Within r²SCAN+rVV10, SrZr2Se4 (space group Cmcm) is found to have an average atomic basin volume of strontium from Bader analysis of 18.7 Å³, an average atomic basin volume of zirconium from Bader analysis of 14.6 Å³ and an average atomic basin volume of selenium from Bader analysis of 30.9 Å³.

KVO2F2 (space group P21/m, #11) was studied in r²SCAN shifted to the HSE06 gap, where its threshold energy for direct absorption of 1 per micrometer equals 3.88 eV, its computed absorption threshold measured from the band-gap energy equals 0.35 eV, its threshold energy for direct absorption of 10 per micrometer equals 3.88 eV, its α_dir(589 nm) equals 0.00 per μm and its limiting efficiency of a 0.5-micrometre-thick solar cell based on the direct absorption spectrum equals 0.1 %.